Computed values

We ran HISS on the hydrogen-decorated oxygen vacancy close to the a-Al₂O₃/bixbyite-In₂O₃(001) interface (in bixbyite In₂O₃, 4.7 Å from interface 1) (remark: one site in one model; a metastable level in HSE06; the passivant doesn't stay bonded at the defect; the same calculation in HSE06 missed its lab check) and found that its transition level above valence band of bixbyite In2O3 (+2/+1) is 1.88 eV.